First-principles data

α-cristobalite SiO2(101) at a hydroxyl coverage of 4.9 nm⁻² (one OH per silanol Si), reaction O-SiCl3* + H2O2 → O-SiCl2(OOH)* + HCl (co-reactant's ligand exchange; following O-H* + SiCl4 → O-SiCl3* + HCl; the grafted Si is bonded to one O of the surface), cell area 1.63 nm²; r2SCAN+rVV10; vacuum-aligned highest occupied eigenvalue of the slab in the final state without any gas-phase product: -8.01 eV; E_LUMO of the reacted slab vs. vacuum (any gas-phase product removed): -2.29 eV; reaction-induced change in the cell's outward surface dipole, with any gaseous byproduct removed, relative to the surface before the step: 0.10 e Å